According to r2SCAN meta-GGA, YLa3S6 (P3m1) (under biaxial strain of -0.5% in the (11-20) plane) has a calculated direct band gap of 2.581 eV. According to DFT (PBEsol), AlInSc2N4 (C2/m) has an orientationally averaged effective hole mass (harmonic average) of 0.686 m_0, a Voigt–Reuss–Hill shear modulus of 129.0 GPa, a VRH-averaged elastic modulus E of 320.8 GPa, a VRH Poisson's ratio of 0.244 and a longitudinal acoustic velocity (polycrystalline average) of 8.316 km/s. At the r²SCAN+D3(BJ)-ATM level, Ga2CuV (P4/mmm) shows a density of states N(E) averaged over approximately EF ± 0.2 eV of 0.296 states/eV per atom and a ⟨vF⟩ of 4.794 10⁵ m/s. At the DFT (PBEsol) level, tetragonal WO3 (P4/nmm) (-3.6% biaxial (100) strain at constant perpendicular cell length) shows a highest phonon frequency at q = 0 for the cell used in the calculation of 1130 1/cm, an E_strained − E_unstrained of 48.93 meV/atom and a mean biaxial stress (tension positive) of -17.57 GPa. According to r2SCAN meta-GGA, Cd3Zn2SeTe4 (R3m) has an orientationally averaged effective hole mass (harmonic average) of 0.241 m_0. According to r2SCAN meta-GGA, Sc2MoSi5 (I4mm) has a crystal density of 4.451 g/cm^3, an average distance from each atom to its closest neighbor of 2.766 angstrom, a lattice parameter a of 5.625 angstrom, a c lattice constant of 7.694 angstrom and a Si-site bond distance averaged over the first neighbor shell of 2.795 angstrom. At the HSE12s+SOC level, In2AuTi (P4/mmm) (uniaxial strain ∥ [001]: -3.6%) shows a density of states N(E) averaged over approximately EF ± 0.2 eV of 0.450 states/eV per atom, a ⟨vF⟩ of 5.044 10⁵ m/s, an E_strained − E_unstrained of 7.852 meV/atom and a σ_uniaxial (tensile > 0) of -3.933 GPa. According to r2SCAN meta-GGA, Ac2Lu2Te5S (Cm) (-1.6% biaxial strain in the (010) plane) has a maximum first-shell bond length around tellurium of 3.552 angstrom and a lattice strain perpendicular to the (010) planes of 1.038 %. At the DFT (PBEsol) level, La2Se3 (P-3m1) (remark: without LO-TO splitting) shows a maximum zone-center phonon frequency (no LO-TO splitting) of 175 1/cm. According to r²SCAN+rVV10+SOC, Al2CuAgTe4 (I-4) (under biaxial strain of +3% in the (100) plane) has an E_strained − E_unstrained of 9.457 meV/atom and a mean biaxial stress (tension positive) of 1.721 GPa. According to MACE-MPA-0 (machine-learned potential), AlNbO4 (F-43m) has a lowest zone-center optical phonon frequency (negative if imaginary) of 48.88 1/cm. According to r2SCAN meta-GGA, SrPtP (P-6m2) has a lowest zone-center optical phonon frequency (negative if imaginary) of 107.0 1/cm. At the PBEsol+D3 level, Al4PAs2Sb (P-42m) (keeping the Ga4PAs2Sb lattice) shows a calculated energy gap of 0.53 eV. According to r2SCAN meta-GGA, Al6Ir2CoTi3 (Cmmm) has a lowest zone-center optical phonon frequency (negative if imaginary) of 104.7 1/cm. At the r²SCAN+D3(BJ)-ATM level, Zn2BeSeTe2 (P6_3mc) shows an E_form of -0.59 eV atom⁻¹. At the DFT-LDA level, NbWO4 (Pm) shows a density of states N(E) averaged over approximately EF ± 0.4 eV of 0.410 states/eV per atom. According to r2SCAN meta-GGA, Ba2Ir2CoRhB4 (C222) has a crystal density of 8.413 g/cm^3, an average distance from each atom to its closest neighbor of 2.321 angstrom, a lattice parameter a of 5.455 angstrom, a b lattice parameter of 11.46 angstrom, a c lattice constant of 5.454 angstrom and an average distance from Rh to its 4 nearest neighbors of 2.129 angstrom. According to r2SCAN meta-GGA, gamma-Si3N4 (under biaxial strain of +3% in the (111) plane) has a lowest zone-center optical phonon frequency (negative if imaginary) of 296.1 1/cm. At the MS-B86bl level, Pt2B (Fm-3m) shows an E_form of -0.26 eV atom⁻¹. According to optB88-vdW, RhMgBa2 (R3m) has an E_form of -0.27 eV atom⁻¹. According to DFT-LDA, BaSn2N2 (R-3m) has a mean atomic volume of 19.0 Å3/atom. According to HSE06 hybrid DFT, CdSrBaAs2 (Cmc2_1) has a mean atomic volume of 30.7 Å3/atom. According to r²SCAN-L, CaSiF6 (Fm-3m) has a mean atomic volume of 15.2 Å3/atom. According to DFT-LDA, Ta2MoSi2 (P4/mbm) has a density of states N(E) averaged over approximately EF ± 0.2 eV of 0.569 states/eV per atom. At the RS-DDH level, BClBrI (P2_1/m) (2 GPa) shows a calculated direct band gap of 5.377 eV. At the r2SCAN meta-GGA level, CuAg2GeS4 (I-4) shows a mean atomic volume of 20.7 Å3/atom. At the mBEEF level, Mg5S4Te (I-4m2) (+2.25% biaxial strain in the (001) plane, other dimensions held) shows an E_strained − E_unstrained of 8.765 meV/atom and a mean biaxial stress (tension positive) of 2.514 GPa. According to r2SCAN meta-GGA, MoTiSi (P4/nmm) has a density of states N(E) averaged over approximately EF ± 0.2 eV of 0.623 states/eV per atom. At the DFT-LDA level, NbRb3Se4 (I-43m) shows an orientationally averaged effective hole mass (harmonic average) of 1.092 m_0. According to WC, SnMgCuAgTe4 (I-4) has a calculated energy gap of 0.00 eV. According to HSE06 hybrid DFT, AlAu2Zn (P6_3/mmc) (keeping the MgAu2Al lattice) has a density of states N(E) averaged over approximately EF ± 0.2 eV of 0.184 states/eV per atom. According to HSE06 hybrid DFT, Ge2STe (R3m) (6 GPa) has a calculated direct band gap of 0.390 eV.